Calculations on Rh1 V1 (Cmmm) (-2.25% [010] uniaxial strain, lateral dimensions fixed) with r²SCAN yield an average nearest-neighbor distance of 2.468 Å, a shortest bond length from V to its first coordination sphere of 2.329 Å and a maximum first-shell bond length around vanadium of 2.794 Å.